First-principles data

Crystal & Space group & Theory & Calculated absorption onset relative to the band gap [eV] & Birefringence at a wavelength of 589 nm & Index of refraction n for 589 nm light \\
\hline
Zn4Sn2SeS3Cl8 & P2/c & an independent-particle absorption spectrum (r²SCAN+rVV10, shifted to HSE06's gap) & 0.42 & 0.021 & 2.10 \\